{"formula": "VNi2Ge", "case": "(010) film, about 8 Å thick (on the ordered crystal's own axes)", "xc": "SOGGA", "DOS near EF (about ±0.2 eV) [states/eV per atom]": 0.805}
{"formula": "tetragonal NiTiGe₂", "sg": "P4/nmm", "case": "(100) surface plane, slab thickness = 7.4 Å", "xc": "HSE03", "DOS near EF (about ±0.2 eV) [states/eV per atom]": 0.643}